DFT results

crystal & space group & theory & result \\
\hline
NaSbS2 & R-3m & DFT-r2SCAN & ε$_∞$ 8.73; lowest zone-center optical phonon frequency 18 cm-1; highest zone-centre vibrational frequency including the LO shift 287 cm-1; mean polar phonon frequency 18 cm-1 \\
Al6O3N4 & P63/mmc & DFT-r2SCAN & ε$_∞$ 3.78; lowest zone-center optical phonon frequency 64 cm-1; highest zone-centre vibrational frequency including the LO shift 973 cm-1; mean polar phonon frequency 312 cm-1 \\
Ge$_{15}$Si$_3$Se$_{28}$S$_8$ & P222 & HSEsol & ε$_∞$ 3.58 \\
Be2Ti3O8 & C2/m & r2SCANh & ε$_∞$ 4.95; lowest zone-center optical phonon frequency -136 cm-1; highest zone-centre vibrational frequency including the LO shift 864 cm-1 \\
Sc(C2H3O3N2)(OH)F & Cc & DFT-HSE06 & ε$_∞$ 2.53; lowest zone-center optical phonon frequency 45 cm-1; highest zone-centre vibrational frequency including the LO shift 3664 cm-1 \\
CaFe2O4-type Gd$_2$BaO$_4$ & - & HSE06, on the structure from r2SCAN & ε$_∞$ 3.95 \\
chromium niobate (CrNbO$_4$) & P-42$_1$m & PBEsol+U & ε$_∞$ 6.81; lowest zone-center optical phonon frequency 119 cm-1; highest zone-centre vibrational frequency including the LO shift 819 cm-1; lowest polar phonon frequency 119 cm-1; Δn(0) 2.79 \\
hafnium tungstate (HfW$_2$O$_8$) & C2/c & r2SCANh & ε$_∞$ 4.27; lowest zone-center optical phonon frequency 60 cm-1; highest zone-centre vibrational frequency including the LO shift 1008 cm-1 \\
AlScF$_6$ & R-3 & DFT-r2SCAN & ε$_∞$ 2.06; lowest zone-center optical phonon frequency 85 cm-1; highest zone-centre vibrational frequency including the LO shift 746 cm-1 \\
chalcopyrite BeSiAs$_2$ & I-42d & r2SCANh & ε$_∞$ 9.15; lowest zone-center optical phonon frequency 131 cm-1; highest zone-centre vibrational frequency including the LO shift 561 cm-1 \\
tungsten diselenide (WSe$_2$) & P6$_3$/mmc & HSE06+D3 & ε$_∞$ 12.21; lowest zone-center optical phonon frequency 32 cm-1; highest zone-centre vibrational frequency including the LO shift 329 cm-1 \\
ordered Hg$_{0.5}$Zn$_{0.5}$SiAs$_{1.5}$P$_{0.5}$ & Pc & r2SCANh & ε$_∞$ 10.94; lowest zone-center optical phonon frequency 40 cm-1; highest zone-centre vibrational frequency including the LO shift 495 cm-1 \\